First-principles data

tetragonal Ru2Al3 (space group I4/mmm), Li impurity, chemical potentials bounded by the elemental phases or spontaneous vacancy formation, competing compounds not considered
functional: RPBE on r2SCAN geometries
remark: the same calculation in r2SCAN missed its lab check; this route is in doubt
Q (V_Ru mechanism, equilibrium, Ru-rich, from the most stable site): 6.10 eV
Ru-rich equilibrium activation enthalpy of diffusion via V_Al, with its most stable site as the zero of energy: 2.63 eV
Al-rich equilibrium activation enthalpy of diffusion via V_Ru, with its most stable site as the zero of energy: 3.31 eV
Q (V_Al mechanism, equilibrium, Al-rich, from the most stable site): 5.44 eV